Simulation summary

At the RPBE//rev-vdW-DF2 level, Hhfac* → hfac* + H* on the Ir(100) surface (Hhfac: hexafluoroacetylacetone (enol), hfac: hexafluoroacetylacetonate) (remark: not checked against measurements) shows a reaction energy with each species adsorbed separately of -0.18 eV.
According to r²SCAN, polar orthorhombic (Pca21) Hf$_{0.5}$Zr$_{0.5}$O$_2$ with Ce on 12.5% of the cation sites ((001) film with ε$_{xx}$ = ε$_{yy}$ = -2% in the film plane, one Hf$_{14}$Zr$_{14}$Ce$_4$O$_{64}$ SQS supercell, homogeneous reversal via space group Pbcm, O atoms traversing the cation planes) (remark: the same calculation in r2SCAN+rVV10 missed its lab check; real films switch at far lower fields) has a theoretical intrinsic coercivity from the steepest slope of the polarization-reversal path, forward of 15.8 MV/cm and an E$_c$,int from the path's maximum slope, backward direction of 16.0 MV/cm.